Calculated properties

crystal  space group  method  extinction ratio of the wire grid at 365 nm [dB]  wire-grid polarizer transmittance at 365 nm [%]
Au  Fm-3m  Meep, on r2SCAN  20.9  64
hexagonal ScPdSn  P-62m, No. 189  Meep, on r2SCAN  31.6  66